First-principles data

With PBE, we obtain for a sheet of VSSe (on the lattice of MoSSe) (remark: doubtful) an ionization potential (IP) of 5.81 eV.
Calculations on a sheet of Bi2Sb4Se6Te3 (ε_biax = +2.4% in plane) with HSE06@PBE yield an ionization potential (IP) of 5.96 eV.
Calculations on a sheet of W2MoS3Se3 (+2.4% uniaxial strain in its plane, at right angles to a shortest lattice vector, other dimensions held) with PBE (remark: doubtful) yield an ionization potential (IP) of 5.35 eV.
Calculations on a sheet of ordered TiSe1.5S0.5 (ε_biax = +4.5% in plane) with PBE+rVV10L yield an ionization potential (IP) of 6.30 eV.
Calculations on a sheet of In4TeSe2S with r²SCAN (remark: doubtful) yield an ionization potential (IP) of 6.03 eV.
Calculations on a sheet of TeMoO6 (with the lattice vectors of WMoO6) with rVV10 (remark: doubtful) yield an ionization potential (IP) of 8.22 eV.
Calculations on a sheet of Hf2ZrS6 with PBEsol yield an ionization potential (IP) of 6.33 eV.
Calculations on a sheet of ordered Ge0.5Sn0.5Se2 with PBEsol yield an ionization potential (IP) of 5.84 eV.
Calculations on a sheet of ScSbSeTe2 with PBEsol (remark: doubtful) yield an ionization potential (IP) of 5.01 eV.
With HSE06, we obtain for a sheet of hafnia an ionization potential (IP) of 9.01 eV.
Calculations on a sheet of CdNi2Br6 (+2% in-plane uniaxial strain perpendicular to the shortest lattice vector, other dimensions fixed) with PBEsol yield an ionization potential (IP) of 6.05 eV.
With HSE06+D3(BJ), we obtain for a sheet of Sb2Se2Te (remark: doubtful: the step to a band edge, which was taken from another method's bands, may not hold here) an ionization potential (IP) of 5.70 eV.
Calculations on a sheet of GeBi2Te4 with HSE06 yield an ionization potential (IP) of 5.55 eV.
With PBE, we obtain for a sheet of InSbS3 (remark: doubtful) an ionization potential (IP) of 6.28 eV.
With PBE, we obtain for a sheet of tungsten disulfide (ε_biax = +4.8% in plane) an ionization potential (IP) of 5.34 eV.
With r²SCAN, we obtain for a sheet of ZrSn3S8 (ε_biax = -2.4% in plane) an ionization potential (IP) of 6.79 eV.
With r²SCAN, we obtain for a sheet of Sn2ZrSe6 an ionization potential (IP) of 6.18 eV.
Calculations on a sheet of HfPtS2Te2 (in-plane uniaxial ε = +2%, ⊥ shortest lattice translation) with r²SCAN (remark: doubtful) yield an ionization potential (IP) of 4.56 eV.
With HSE06@PBE, we obtain for a sheet of MoSSe (+1.6% in-plane uniaxial strain perpendicular to the shortest lattice vector, other dimensions fixed) (remark: doubtful) an ionization potential (IP) of 6.14 eV.
With PBEsol, we obtain for a sheet of nickel(II) iodide (remark: not the ground state) an ionization potential (IP) of 5.03 eV.
Calculations on a sheet of molybdenum ditelluride (in-plane uniaxial ε = +0.8%, ⊥ shortest lattice translation) with LDA yield an ionization potential (IP) of 5.11 eV.
Calculations on a sheet of SnSSe (+1% biaxial strain in its plane) with RPBE+D3+SOC (remark: doubtful) yield an ionization potential (IP) of 6.19 eV.
With PW91, we obtain for a sheet of ScTeCl (+2% uniaxial strain along the shortest lattice vector) an ionization potential (IP) of 6.97 eV.
With HSE06+D3(BJ), we obtain for a sheet of Sn3GeSSe7 (ε_biax = +1% in plane) (remark: doubtful) an ionization potential (IP) of 6.53 eV.
With LDA, we obtain for a sheet of InSbSeTe2 (ε_biax = +1% in plane) (remark: doubtful) an ionization potential (IP) of 5.66 eV.
With PBEsol, we obtain for a sheet of Hf2ZrSe6 an ionization potential (IP) of 5.47 eV.
Calculations on a sheet of MoSeTe (+1.2% uniaxial strain in its plane, at right angles to a shortest lattice vector) with HSE06@PBE yield an ionization potential (IP) of 5.11 eV.
Calculations on a sheet of ordered PbS0.5Se0.5 (+2% in-plane uniaxial strain perpendicular to the shortest lattice vector, other dimensions fixed) with PBEsol (remark: doubtful) yield an ionization potential (IP) of 4.38 eV.
With HSE03, we obtain for a sheet of HfPtS4 (ε_biax = +0.5% in plane) an ionization potential (IP) of 6.43 eV.
Calculations on a sheet of B2PN (-1.5% biaxial strain in its plane) with HSE03 yield an ionization potential (IP) of 5.13 eV.
Calculations on a sheet of VReS4 with PBE yield an ionization potential (IP) of 5.65 eV.
Calculations on a sheet of ZrS3 with r²SCAN yield an ionization potential (IP) of 6.23 eV.